Computed values

According to DFT-HSE06, ZrBr (zirconium monobromide) (space group R-3m) (r2SCAN structure) (remark: without dispersion, so weakly bound layers or chains may lie too far apart; its Fermi surface is small, so slight doping could change this greatly; it has a gap, or nearly one, in some functional, so may be no metal) has a ballistic conductance per unit area across the (0001) plane of 0.00185 ×10¹⁵ S/m², a ballistic conductance per unit area across the (10-10) plane of 0.0213 ×10¹⁵ S/m², a ballistic conductance per unit area across the (11-20) plane of 0.0211 ×10¹⁵ S/m² and a ballistic conductance per unit area across the (10-11) plane of 0.0212 ×10¹⁵ S/m². According to rev-vdW-DF2, the reaction Al(N(CH3)2)2Cl* → Al(N(CH3)2)2* + Cl* on Al-terminated θ-CuAl2(001) (remark: this method missed its lab check) has an energy barrier for the surface reaction from the adsorbed initial state of 0.86 eV and a TS energy vs. gas-phase reactant of -1.93 eV. At the PBEsol on rescaled r2SCAN geometries level, interstitial S in Pd (space group Fm-3m) (under 1 bar of S2, if no compound forms) (remark: not checked against measurements; run without spin, though r2SCAN would give the crystal moments) shows a log₁₀ solubility of S (S/host atomic ratio) at 800 °C of -2.7. At the DFT-r2SCAN level, an In atom (bonded to 5 O; 2.68 Å from the defect) at interstitial H (charge -1; as a hydroxyl; nearest metals Zn at 2.5 Å, In at 2.6 Å, In at 2.7 Å, Zn at 2.8 Å and In at 2.8 Å) in amorphous In-Zn oxide (In:Zn = 1:1) (remark: such values missed their lab check, which had only other elements; a learned potential made the glass; it may ionize in a larger cell; metals trap two of the electrons, and in HSE06 such forms are almost never as stable as charge +1; includes a lasting rearrangement of the glass) shows a ¹¹⁵In quadrupolar coupling constant C_Q of 137 MHz and an EFG asymmetry parameter η of 0.56. At the ωB97M-V/SMD//B3LYP-D4 level, HF2⁻-mediated B–O bond scission in the B2O3 model cluster B(OH)2-OB(OH)2 in water (3 further explicit waters, etchant at 1 mol/L, associative path) (remark: this method missed its lab check) shows a Gibbs free energy of association of the separated reactants into the reactant complex at 25 °C of 7.3 kJ mol⁻¹, a G(TS1) − G(separated reactants) for B–F bond formation with H transfer at 25 °C of 47.2 kJ mol⁻¹, a G_rel of the intermediate (adduct, 25 °C, separated reactants as reference) of 11.0 kJ mol⁻¹, a Gibbs free energy of TS2 (B–O bond cleavage with H transfer) relative to the separated reactants at 25 °C of 38.8 kJ mol⁻¹ and a product-complex free energy at 25 °C, referenced to the free reactants of -10.5 kJ mol⁻¹. At the rev-vdW-DF2 level, solid Hf(C16H36N4P2)(Me)2 (C16H36N4P2 has SMILES CC(C)(C)[N-]P1N(C(C)(C)C)P([N-]C(C)(C)C)N1C(C)(C)C) (molecular crystal, space group P212121, 4 formula units per primitive cell, an ordered model of a disordered crystal) shows a mean Hf-N bond length of 2.186 Å, a mean Hf-C bond length of 2.231 Å, a closest intermolecular C···H contact of 2.76 Å, a nearest H–H distance between neighbouring molecules of 2.20 Å and a closest intermolecular P···H contact of 3.04 Å. At the r2SCAN ΔSCF level, Sc on Hf's site in HfZrO4 (space group Pc) (polar orthorhombic phase, Hf and Zr in alternate (001) planes, charge -1, atom: Zr with 7 O at 2.01 to 2.28 Å, 3.7 Å from the defect) (remark: such values missed their lab check, which had only other elements) shows a Zr 3d XPS chemical shift relative to the defect-free host of -0.22 eV, a Zr 3d initial-state CLS vs. defect-free bulk of -0.22 eV and a screening contribution to the Zr 3d binding-energy shift with respect to the pristine crystal of 0.00 eV. At the ωB97M-V/SMD//B3LYP-D4 with 12 explicit outer waters plus a DLPNO-CCSD(T) correction found without them level, F⁻ coordination to aqueous [SnF2(H2O)] forming [SnF3]⁻ with loss of H2O (remark: the same calculation in ωB97M-V/SMD missed its lab check; the method's mean absolute error on like measurements is 2.3 log units) shows a log K for binding at 25 °C of 2.9. According to r2SCAN+rVV10, SiH2(NEt2)2 adsorbed on bare Si(100), with buckled dimers (p(2×2)) (coverage 0.42 per nm², intact) (remark: partly dissociated, with a bond stretched by over 18%; at best metastable, as a reacted form is lower in r2SCAN+rVV10) has a deformation energy of the surface of 1.04 eV, a molecular deformation energy on adsorption of 4.97 eV, an interaction energy between the deformed adsorbate and the deformed surface of -8.67 eV and a non-local dispersion part of the adsorption energy of -0.73 eV. According to DFT (LDA), polar orthorhombic (Pca21) Hf0.5Zr0.5O2 with Be on 3.12% of the cation sites and compensating vacancies on 1.56% of the O sites ((001) film at 0% biaxial strain, one quasi-random Zr16Hf15BeO63 cell, single domain, axis 1 the long one and 3 along the polarization as counted from fluorite) (remark: not checked against measurements) has a stiffness matrix element C11 of 385 GPa, a stiffness matrix element C22 of 385 GPa, a stiffness matrix element C33 of 371 GPa, a stiffness matrix element C23 of 128 GPa, a stiffness matrix element C13 of 122 GPa and a stiffness matrix element C12 of 156 GPa. At the HISS level, an O vacancy near the interface in HfO2/SiO2/Si(110) (3.5 Å into the amorphous HfO2 from interface 2, the first interface of SiO2 with HfO2, at a site bonded to 3 Hf, Fermi level at the VBM of Si, against O2 molecules) (remark: one site in one model; a nearby site is lower; a lower state of another sort isn't counted; not checked against measurements) shows a formation energy (q = 0) of 6.84 eV. According to PBE0-D3(BJ)/SMD//B3LYP-D4 with 12 explicit outer waters, the aqueous equilibrium [FeF4(H2O)2]⁻ + F⁻ ⇌ [FeF5(H2O)]²⁻ + H2O (remark: the same calculation in ωB97M-V/SMD missed its lab check; the method's mean absolute error on like measurements is 2.2 log units) has a log K for binding at 25 °C of -1.4.